| formula | space group | case | functional | remark | result |
|---|---|---|---|---|---|
| tetragonal Zn2GaPN4 | No. 82 | Ga self-interstitial, μ_i fixed by the host's decomposition phases | r2SCAN with HSE06 band edges | - | formation energy at the VBM for charge state +3 -0.33 eV; formation energy at the VBM for charge state +2 1.98 eV; formation energy at the VBM for charge state -1 11.00 eV |
| triclinic ordered PbZr0.75Ti0.25O3 | No. 1 | Nb-for-Zr substitution, under growth conditions most conducive to the defect, on the 1a site at (0.14, 0.69, 0.37) | r2SCAN with HSE06 band edges | - | formation energy at the VBM for charge state +1 -2.46 eV; formation energy at the VBM for charge state -1 4.55 eV |
| monoclinic SrNb2O6 | - | Cl-for-O substitution, crystallographic site 4e at (0.25, 0.14, 0.37), synthesis conditions most favoring the defect | r2SCAN with HSE06 band edges | further charges may be stable | formation energy at the VBM for charge state +1 -2.19 eV; formation energy at the VBM for charge state 0 2.02 eV |
| monoclinic BaBiO3 | No. 12 | H in an interstitial position, defect formation energy minimized over growth conditions | r2SCAN with HSE06 band edges | further charges may be stable | formation energy at the VBM for charge state +1 0.24 eV |
| rhombohedral La2OSeF2 | No. 166 | Cl-for-O substitution, defect formation energy minimized over growth conditions | r2SCAN with HSE06 band edges | - | formation energy at the VBM for charge state +1 -1.35 eV |
| tetragonal BiCuOSe | No. 129 | Gd-for-Bi substitution, defect formation energy minimized over growth conditions | r2SCAN with HSE06 band edges | - | formation energy at the VBM for charge state 0 0.20 eV |
| hexagonal perovskite Ba5Ta4O15 | - | O self-interstitial, defect formation energy minimized over growth conditions | r2SCAN with HSE06 band edges | - | formation energy at the VBM for charge state +4 -0.78 eV; formation energy at the VBM for charge state +3 -0.41 eV; formation energy at the VBM for charge state +2 0.35 eV |
| sulvanite Cu3VS4 | P-43m | interstitial Cu, in the growth that favours it most | r2SCAN with HSE06 band edges | - | formation energy at the VBM for charge state -1 2.94 eV |
| Hf3TiO8 | P-1 | Nb on Ti's site, in the growth that favours it most | r2SCAN with HSE06 band edges | further charges may be stable | formation energy at the VBM for charge state +1 -3.51 eV; formation energy at the VBM for charge state 0 0.35 eV; formation energy at the VBM for charge state -1 5.89 eV |
| monoclinic Li3BN2 | - | B self-interstitial, defect formation energy minimized over growth conditions | r2SCAN with HSE06 band edges | further charges may be stable | formation energy at the VBM for charge state -3 15.24 eV |
| cubic Li2O | No. 225 | Cu in an interstitial position, defect formation energy minimized over growth conditions | r2SCAN with HSE06 band edges | further charges may be stable | formation energy at the VBM for charge state +3 0.13 eV; formation energy at the VBM for charge state +2 -0.27 eV; formation energy at the VBM for charge state +1 0.91 eV |
| CaWO4 | I41/a | Ca on W's site, in the growth that favours it most | r2SCAN with HSE06 band edges | further charges may be stable | formation energy at the VBM for charge state +2 2.35 eV; formation energy at the VBM for charge state +1 3.46 eV; formation energy at the VBM for charge state 0 5.18 eV; formation energy at the VBM for charge state -1 7.24 eV; formation energy at the VBM for charge state -2 9.79 eV; formation energy at the VBM for charge state -3 12.57 eV |
| SrSnV2O8 | C2/c | Al on Sn's site, in the growth that favours it most | r2SCAN with HSE06 band edges | - | formation energy at the VBM for charge state 0 1.96 eV |
| orthorhombic Al2O3 | No. 33 | Ti-for-Al substitution, under growth conditions most conducive to the defect, on the 4a site at (0.17, 0.03, 0) | r2SCAN with HSE06 band edges | - | formation energy at the VBM for charge state 0 0.73 eV |
| K5Na3Mo4O16 | P1 | Nb on Mo's site, site 1a at 0.01 1.01 0.72, in the growth that favours it most | r2SCAN with HSE06 band edges | further charges may be stable | formation energy at the VBM for charge state 0 2.41 eV; formation energy at the VBM for charge state -1 4.22 eV |
| monoclinic SrTaF7 | No. 11 | W-for-Ta substitution, defect formation energy minimized over growth conditions | r2SCAN with HSE06 band edges | Its formation energy is below zero at every Fermi level, so either the crystal takes up this defect in bulk, or a competing phase that would limit it isn't listed | formation energy at the VBM for charge state +1 -5.02 eV; formation energy at the VBM for charge state 0 -0.16 eV; formation energy at the VBM for charge state -1 6.16 eV |
| monoclinic SbPO4 | No. 11 | Sn-for-Sb substitution, defect formation energy minimized over growth conditions | r2SCAN+rVV10 with HSE06 band edges | - | formation energy at the VBM for charge state +1 -0.41 eV |
| cubic Ba4Sb6O19 | No. 197 | H in an interstitial position, defect formation energy minimized over growth conditions | r2SCAN with HSE06 band edges | - | formation energy at the VBM for charge state 0 0.36 eV |
| M-Nb2O5 | No. 139 | O vacancy, position 16l, fractional coordinates 0.07, 0.21, 0, optimal growth conditions for incorporating the defect | r2SCAN with HSE06 band edges | further charges may be stable; By its imaginary polar vibration the perfect crystal would distort at 0 K, and these numbers are for the undistorted form | formation energy at the VBM for charge state +1 -1.03 eV |
| tetragonal LaOF | No. 129 | S-for-F substitution, defect formation energy minimized over growth conditions | r2SCAN with HSE06 band edges | - | formation energy at the VBM for charge state +2 -0.56 eV; formation energy at the VBM for charge state +1 0.52 eV |
| monoclinic Ba5Bi2O10 | No. 9 | Ba self-interstitial, μ_i fixed by the host's decomposition phases | r2SCAN with HSE06 band edges | further charges may be stable | formation energy at the VBM for charge state +2 -0.98 eV; formation energy at the VBM for charge state +1 1.07 eV; formation energy at the VBM for charge state 0 2.82 eV |
| beta-B2O3 | - | Ge-for-B substitution, defect formation energy minimized over growth conditions | r2SCAN with HSE06 band edges | further charges may be stable | formation energy at the VBM for charge state +1 -1.08 eV |
| c-In2O3 | - | In self-interstitial, defect formation energy minimized over growth conditions | r2SCAN with HSE06 band edges | further charges may be stable | formation energy at the VBM for charge state +2 -1.67 eV |
| tetragonal AgCuHgSiS4 | No. 82 | Mn-for-Cu substitution, defect formation energy minimized over growth conditions | r2SCAN with HSE06 band edges | further charges may be stable | formation energy at the VBM for charge state +1 -0.57 eV |
| M-HoTaO4 | - | Co-for-Ta substitution, defect formation energy minimized over growth conditions | r2SCAN with HSE06 band edges | - | formation energy at the VBM for charge state +2 0.52 eV |
| scheelite-type LuVO4 | I41/a | Si on V's site, in the growth that favours it most | r2SCAN with HSE06 band edges | further charges may be stable | formation energy at the VBM for charge state 0 1.69 eV; formation energy at the VBM for charge state -1 2.88 eV |
| orthorhombic ScVO4 | No. 63 | Sc self-interstitial, defect formation energy minimized over growth conditions | r2SCAN with HSE06 band edges | further charges may be stable | formation energy at the VBM for charge state +1 -0.76 eV |
| Ca3SiO | Pnma | O on Si's site, in the growth that favours it most | r2SCAN with HSE06 band edges | further charges may be stable | formation energy at the VBM for charge state +2 2.34 eV |
| dmitryivanovite (CaAl2O4) | - | Ca antisite on the Al site, crystallographic site 4e at (0.3, 0.1, 0.89), synthesis conditions most favoring the defect | r2SCAN with HSE06 band edges | - | formation energy at the VBM for charge state +1 1.25 eV |
| cubic Sr2AlNbO6 | No. 225 | Ti-for-Nb substitution, defect formation energy minimized over growth conditions | r2SCAN with HSE06 band edges | - | formation energy at the VBM for charge state 0 1.08 eV; formation energy at the VBM for charge state -1 1.85 eV |
| orthorhombic HfO2 | No. 29 | Er-for-Hf substitution, defect formation energy minimized over growth conditions | r2SCAN with HSE06 band edges | - | formation energy at the VBM for charge state +1 1.28 eV; formation energy at the VBM for charge state 0 1.76 eV; formation energy at the VBM for charge state -1 2.55 eV |
| monoclinic TiGe2O6 | No. 15 | Al-for-Ti substitution, defect formation energy minimized over growth conditions | r2SCAN with HSE06 band edges | - | formation energy at the VBM for charge state 0 1.85 eV |